{"compound": "hydroxylated α-cristobalite SiO2(101) (single silanols, 4.9 OH/nm²)", "system": "band of the O-H stretch of weakly hydrogen-bonded OH bonded to Hf and Si (one mode per cell) at the reacting site after the step O-HfCl3* + H → O-HfCl2* + HCl (earlier: HfCl4 binds at O-H and loses Cl as HCl), simulation cell of 1.6 nm²", "method": "rev-vdW-DF2", "remark": "such values missed their lab check in r2SCAN+rVV10; the product may have lower forms", "wave number (harmonic) [cm^-1]": 3431}